DFT results

| Formula | System | Method | Remark | P 2p3/2 binding energy (referenced to the Fermi level, calibrated to one measured line) [eV] |
|---|---|---|---|---|
| Si-terminated bare CoSi₂(111) surface (outermost trilayer Si-Co-Si) | P atom (bonded to 3 Cl, and to Co of the surface) of intact adsorbed PCl3, coverage 0.91 × 10¹⁴ cm⁻² | RPBE ΔSCF on r2SCAN+rVV10 geometries | its lab check passed, but had no case like this; at best metastable, as a reacted form is lower | 132.14 |